Simulation summary

DFT-r2SCAN run on Mg-Ru-Rh-Sn compound MgRuRhSn in F-43m finished: states at Fermi level with spin-orbit coupling = 0.30 per eV per atom
DFT-r2SCAN run on TbPtGe2 in Immm finished: states at Fermi level with spin-orbit coupling = 0.27 per eV per atom
DFT-r2SCAN run on Y-Pd-Pt compound Y4Pd5Pt in C2/m finished: states at Fermi level with spin-orbit coupling = 0.46 per eV per atom
DFT-r2SCAN run on Sr-Pd-Au-Al compound Sr2PdAu3Al4 in P-4m2 finished: states at Fermi level with spin-orbit coupling = 0.45 per eV per atom
DFT-r2SCAN run on La2HfPd9 in P4/mmm finished: states at Fermi level with spin-orbit coupling = 0.22 per eV per atom
DFT-r2SCAN run on Ba-Pt-Sn compound Ba3Pt7Sn2 in R-3m finished: states at Fermi level with spin-orbit coupling = 0.37 per eV per atom
r²SCAN+rVV10 run on magnesium hafnium telluride (MgHf4Te8) in R-3m finished: states at Fermi level with spin-orbit coupling = 0.39 per eV per atom
DFT-r2SCAN run on lanthanum tin arsenide (La8Sn5As) in I-4 finished: states at Fermi level with spin-orbit coupling = 0.84 per eV per atom